gas-phase dissociative electron attachment e⁻ + AlMe(OtBu) → Al(OtBu) + CH3⁻ by CCSD(T)//ωB97X-D3(BJ) (remark: not checked against measurements) => thermochemical reaction threshold ΔE(0 K) 1.27 eV
an O vacancy in amorphous In-Zn oxide (In:Zn = 5:1), mean over sites, Fermi level at the conduction band minimum, against ½O2 by HSE (remark: a learned potential made the glass; not checked against measurements) => ΔE<sub>f</sub> (charge +2) 2.00 eV
amorphous AlF3, ligand transfer F* + SiHCl(CH3)2 → Cl* + SiHF(CH3)2, which hands Cl to a top Al atom (originally bonded to 5 F), 1.39 nm² cell by transition-state theory on HSE06-D3(BJ)//r2SCAN+rVV10 (remark: r2SCAN+rVV10 missed its lab check on barriers; a higher saddle may lie on the way; one site of one small amorphous model; the barrier may be largely the molecule's release from another site) => log10(rate/s⁻¹) per free site, from the gas at 1 Torr and 250 °C -3.1, log10(rate/s⁻¹) per free site, from the gas at 1 Torr and 350 °C -2.5, log10 k (k in s⁻¹) at 150 °C, starting from the adsorbed state -4.4, log10 k (k in s⁻¹) at 250 °C, starting from the adsorbed state -1.2, log10 k (k in s⁻¹) at 350 °C, starting from the adsorbed state 1.0
dissociative electron attachment to gas-phase PtBr yielding Br⁻ and Pt by B2GP-PLYP-D3(BJ)//ωB97X-D3(BJ) (remark: not checked against measurements; a ground state's spin is unsure) => thermochemical reaction threshold ΔE(0 K) -0.37 eV
second transition state in the aqueous cleavage of the Ga-O bond of Ga(OH)2(H2O)-OZn(OH)(H2O)2 (a cluster model of an oxide of In, Ga, Zn or Sn, such as IGZO or ITO) by H2O2 (keeping its O-O bond), 3 further explicit waters, etchant at 1 mol/L, a path on which the metal first binds the new group; at this point: Ga-O breaks by B3LYP-D4/C-PCM => Ga–O distance to the leaving group 2.818 angstrom, absolute value of the imaginary frequency 99 cm⁻¹
H at an interstitial site in amorphous In-Ga-Zn oxide (In:Ga:Zn = 4:2:3 at. ratio), 168-atom sample no. 3, Fermi level at the conduction band minimum, against ½H2 by HISS (remark: a learned potential made the glass; not checked against measurements; includes a lasting rearrangement of the glass) => E<sub>form</sub> at the most stable site (OH beside 2 trapped e⁻, q = -1) -0.98 eV
interstitial H in amorphous In-Ga-Zn oxide (In:Ga:Zn = 4:1:1), charge -1, with H bonded to Zn at 1.73 Å, In at 1.92 Å, and 2.58 Å from the nearest O by r²SCAN (remark: a learned potential made the glass; this method's wavenumbers just missed their lab check) => largest harmonic wavenumber of the hydrogen vibrations 1416 cm⁻¹, Bader net charge on hydrogen -0.45 e
neutral Rb atom interacting with a neutral Ir atom in vacuum, lowest electronic state found, head-on collision, by centre-of-mass energy by scalar-relativistic CCSD(T) (remark: not checked against measurements) => minimum interatomic separation R<sub>min</sub> in a collision at 300 eV 0.945 angstrom, minimum interatomic separation R<sub>min</sub> in a collision at 1000 eV 0.702 angstrom, minimum interatomic separation R<sub>min</sub> in a collision at 3000 eV 0.515 angstrom
Al<sub>3</sub>Ru<sub>2</sub> in No. 139, random distribution of Al on the Ru sublattice, 3.0 per 100 lattice sites, or 8% of the Ru sites by r2SCAN on PBEsol geometries => estimated relative weight of Al states in the Fermi-level PDOS 13 %, estimated relative weight of Ru states in the Fermi-level PDOS 87 %
W in place of one Ir atom 4.4 Å below the Al/Ir-terminated IrAl(110) surface by r2SCAN+rVV10 on rescaled rev-vdW-DF2 geometries (remark: the same calculation in rev-vdW-DF2 missed its lab check on pure metals) => substitution energy of W for Ir relative to bulk W and bulk Ir 3.27 eV
Pca21-phase ZrO<sub>2</sub> with tin on 6.25% of its cation sites and charge-uncompensated vacancies on 1.56% of its O sites, stress-free, one quasi-random Zr30Sn2O63 cell, single domain, axis 1 the long one and 3 along the polarization as counted from fluorite by LDA (remark: not checked against measurements) => elastic stiffness C<sub>11</sub> 370 GPa, elastic stiffness C<sub>22</sub> 364 GPa, elastic stiffness C<sub>33</sub> 355 GPa, elastic stiffness C<sub>23</sub> 122 GPa, elastic stiffness C<sub>13</sub> 112 GPa, elastic stiffness C<sub>12</sub> 147 GPa
monoclinic hafnium(IV) oxide in No. 14, nitrogen-vacancy pair (N<sub>O</sub>–V<sub>O</sub>), charge -1, on the O site with 4 Hf at 2.14 to 2.25 Å, atom: O with 3 Hf at 2.02 to 2.15 Å and 1 N at 2.56 Å, 2.6 Å from the defect by r2SCAN ΔSCF (remark: such values missed their lab check) => O 1s BE shift referenced to the same crystallographic site in the pristine host -0.45 eV, O 1s binding energy minus its site-averaged value in the defect-free lattice -0.70 eV, initial-state component of the oxygen 1s XPS chemical shift, referenced to the same crystallographic site in the defect-free host -0.39 eV, screening contribution to the O 1s binding-energy shift with respect to the corresponding site in the pristine crystal -0.06 eV
a bilayer of GaSe-type In2SSe (S-In-In-Se from the bottom) on InSe sliding from AbbA BccB to AbbA CaaC stacking, sites lettered from the bottom, anions in capitals, strained to a common lattice by rev-vdW-DF2 (remark: not checked against measurements) => unit cell length a 3.995 angstrom, electrostatic potential step change (top − bottom, in vacuum) -24.2 mV, switchable 2D polarisation (half the magnitude of the change in vertical dipole per unit area) 0.107 pC/m
ZnPt<sub>5</sub>As in No. 123, r2SCAN structure by r2SCAN + Boltzmann transport with a constant relaxation time (remark: this method missed its lab check on Hall coefficients for a constant mean free path) => ordinary Hall effect (OHE) coefficient in a weak a-axis magnetic field at 295 K (negative for electrons) 3.87 ×10⁻¹⁰ m³/C, low-field ordinary R<sub>H</sub> (295 K, H ∥ c) 2.82 ×10⁻¹⁰ m³/C, 295 K ordinary Hall coeff. (low field, avg. over directions, − for electrons, + for holes) 3.52 ×10⁻¹⁰ m³/C
the gas-phase reaction InMe2(CH2tBu) → InMe2 + CH2tBu by PBE0-D3(BJ) (remark: not checked against measurements) => BDE at 298 K 243.4 kJ/mol, entropy of reaction, ΔS<sub>rxn</sub> (T = 298 K, P = 1 bar) 191 J/(mol K)
the reaction 2 Al3Ti(s) + AlH(CH3)2(g) → 2 TiC(s) + 7 Al(s) + 7/2 H2(g) by rev-vdW-DF2 (remark: this method missed its lab check, putting depositions too far uphill) => ΔE<sub>elec</sub> of reaction -0.32 eV, ΔG at 200 °C with each gas at 1 bar -1.97 eV, ΔG at 300 °C with each gas at 1 bar -2.21 eV, ΔG at 400 °C with each gas at 1 bar -2.44 eV
bare RuAl(110), N atom (bonded to 2 C and Hf) of intact adsorbed HfCp(NMe2)3, coverage 1.00 per nm² by RPBE ΔSCF on r2SCAN+rVV10 geometries (remark: not checked against measurements; partly dissociated, with a bond stretched by over 18%; at best metastable, as a reacted form is lower; the hole is probably overscreened in this small cell; a charge-transfer final state, so the main line may lie higher) => N 1s core-level shift relative to N bonded to 2 C and Hf in gas-phase HfCp(NMe2)3, with the work function of the adsorbate-free surface added -0.19 eV
amorphous In-Zn-O with In:Zn = 1:5, In atom (bonded to 5 O; 2.91 Å from the defect) at interstitial H (charge +1; as a hydroxyl; nearest metals Zn at 2.3 Å, Zn at 2.4 Å, Zn at 2.4 Å, Zn at 2.5 Å and Zn at 2.9 Å) by HSE06 on r2SCAN geometries (remark: such values missed their lab check, which had only other elements; a learned potential made the glass; includes a lasting rearrangement of the glass; the sign means little, as η is near 1) => C_Q(¹¹⁵In) -80 MHz
gaseous S(O)H⁻, singlet, anion of: hydridooxosulfur by ωB97X-D3(BJ) => E<sub>ZPE</sub> 0.268 eV
gaseous SiF3(O2CH), name: trifluoro(formato)silane by ωB97X-D3(BJ) => Si–F distance (center to ligand) 1.569 angstrom, min. Si-O distance (centre to ligand) 1.646 angstrom, center-to-ligand d<sub>max</sub>(Si–O) 2.892 angstrom, smallest angle subtended at silicon by two bonded fluorine atoms 109 degrees, maximum bond angle θ(F-Si-F) 110 degrees, θ<sub>min</sub>(F–Si–O) 84 degrees
non-crystalline sp² BN, reaction B-N + HF → B-F + H-N of one molecule with one B-N bond, lowest found in a search over such bonds by PBE0-D3(BJ) on r2SCAN+rVV10 geometries (remark: the same calculation in r2SCAN+rVV10 missed its lab check on reaction energies; the glass is a bond-switching model) => E(product) − E(empty glass) − E(free molecule) -3.72 eV
neutral B atom interacting with a neutral Rb atom in vacuum, lowest electronic state found, relative to the separate atoms by scalar-relativistic MP2 (remark: not checked against measurements) => interatomic potential energy U(r) at r = 1.5 Å 6.527 eV, interatomic potential energy U(r) at r = 1.6 Å 4.659 eV, interatomic potential energy U(r) at r = 1.8 Å 2.269 eV, interatomic potential energy U(r) at r = 2 Å 0.834 eV, interatomic potential energy U(r) at r = 2.2 Å -0.015 eV, interatomic potential energy U(r) at r = 2.4 Å -0.448 eV
gaseous CrCl2 by PBE0-D3(BJ) => electric dipole moment 2.44 D, highest occupied molecular orbital (HOMO) energy -7.72 eV, calculated HOMO-LUMO energy gap 3.69 eV, E<sub>ZPE</sub> 5.4 kJ/mol, S°(298 K) 306 J/(mol K), harmonic frequency of the mode with the highest IR intensity 487 cm⁻¹
amorphous In-Ga-O with In:Ga = 1:2, Ga atom (bonded to 4 O; 3.87 Å from the defect) at an O vacancy holding one H (charge -1; as H on metal; the missing O was bonded to 2 In and 2 Ga; nearest metals Ga at 1.9 Å, Ga at 2.4 Å, In at 2.5 Å, In at 2.6 Å and In at 2.7 Å) by LAK on r2SCAN geometries (remark: such values missed their lab check; a learned potential made the glass; metals trap two of the electrons, and in HSE06 such forms are almost never as stable as charge +1) => C_Q(⁷¹Ga) 15.4 MHz
gallium mononitride, oxygen-vacancy pair (O<sub>N</sub>–V<sub>Ga</sub>), charge 0, spin 1, about Cs symmetry, nucleus: Ga with 4 N at 1.93 to 1.94 Å, 1.93 Å from the atom with the most spin, mean of 2 alike by HSE (remark: the ground state is unsure) => ⁶⁹Ga nuclear quadrupole coupling eQV_zz/h 8.25 MHz, electric field gradient asymmetry parameter 0.39, Voronoi spin population of the atom -0.001 electrons, atomic s spin population ρ<sub>s</sub> (PAW sphere) -0.005 electrons, l = 1 component of the spin population in the atom's PAW sphere -0.009 electrons, integrated d spin density inside the atomic PAW sphere 0.010 electrons
amorphous 3:2:1 indium-gallium-zinc oxide, Ga atom (neighbours O at 1.84, 1.84 and 1.88 Å; H at 1.59 Å; nearest metal Ga at 3.00 Å; 1.59 Å from the defect) at an O vacancy holding two H (charge 0; as two H on metals; the missing O was bonded to 2 In, 1 Ga and 1 Zn; nearest metals Zn at 1.9 Å, Ga at 2.1 Å, In at 2.5 Å, In at 3.1 Å and In at 3.6 Å) by HSE06 ΔSCF on r2SCAN geometries (remark: not checked against measurements; a learned potential made the glass) => Ga 2p core-level binding energy shift relative to the Ga average in the defect-free film -0.16 eV
low-cristobalite SiO<sub>2</sub>(101) with single (non-geminal) silanols at an areal density of 4.9 nm⁻², ordered monolayer of the silanetriol C11H26O3Si (O-H* + R-Si(OH)3 → O-Si(OH)2R* + H2O, R = undecyl), 4.9 molecules per nm², 2 per cell by optB88-vdW on rev-vdW-DF2 geometries (remark: this kind of calculation missed its lab check; such changes were mostly too negative; the silanes aren't cross-linked) => work function shift ΔΦ on coating (vacuum-level step, excluding band bending) -0.11 eV
vitreous Si<sub>2</sub>N<sub>2</sub>O, reaction Si-O + H2O → Si-OH + H-O of one molecule with one Si-O bond, at one 1.64 Å bond picked as typical, with the attacked Si bonded to 1 O and 3 N, and the leaving O to 2 Si at an angle of 114° to the bond by transition-state theory on r2SCAN+rVV10 (remark: not checked against measurements; a learned potential made the glass; other bonds change too; may be several orders of magnitude too high; includes the molecule's move from another atom, where it may react more easily; the attacked bond doesn't fully break; no tunnelling or back reaction) => decadic logarithm of the rate coefficient in s⁻¹ for a molecule in the site neighbouring the bond at 25 °C -21.3
one Cr atom on free-standing monolayer graphene with three missing atoms forming a trivacancy, where it lands by r2SCAN+rVV10 => Bader partial charge of chromium 1.27 e, μ_Cr (Hirshfeld) 2.78 μB, M<sub>tot</sub> 2 μB, shortest Cr-C distance 1.95 angstrom
Ti(OMe)4 adsorbed on β-Si3N4(0001) with 6.0 NH2 and 6.0 NH per nm², coverage 0.67 per nm², intact by r2SCAN+rVV10 => Bader charge on the adsorbate (net, positive for electron loss) -0.09 e, vacuum level shift ΔE<sub>vac</sub> due to adsorption 0.25 eV
a (110) superlattice of rutile TiO2 and SiO2, 1 and 1 cation planes in turn, stress-free, space group Pmm2, the ideal rutile cell's axes a ≤ b, single domain at 0 K and fixed strain by GGA-PBEsol (remark: the same calculation in r2SCAN+rVV10 missed its lab check; the cell is polar, so this may be a frozen ferroelectric's response; undoped rutile TiO2 comes out much too soft) => smallest eigenvalue of the static dielectric tensor 26.2, intermediate principal static dielectric constant 40.0, maximum static dielectric eigenvalue ε<sub>max</sub> 40.9
cubic yttrium sesquioxide, missing yttrium atom, charge 0, spin 1/2, on the Y site with 6 O at a mean 2.28 Å, about C2 symmetry, nucleus: Y with 6 O at 2.19 to 2.61 Å, 2.61 Å from the atom with the most spin, mean of 2 alike by PBEsol on HSE06 geometries (remark: the isotropic part lacks core polarization) => A<sub>iso</sub>(⁸⁹Y) 1.59 MHz, ⁸⁹Y uniaxial hyperfine constant (A∥ − a<sub>iso</sub>)/2 -0.21 MHz